First-principles data

We ran r2SCAN on Au_{i} in D022 Al3Ti and found that its ΔV_rel(Au_i) is 26.4 Å^3 and its change in the cell's net magnetic moment due to a single gold interstitial is 0.00 μ_B.
When Au_{i} in tetragonal In2MgGeN4 [I-42m, no. 121] is calculated with r2SCAN, the ΔV_rel(Au_i) is 23.8 Å^3 and the change in the cell's net magnetic moment due to a single gold interstitial is 0.00 μ_B.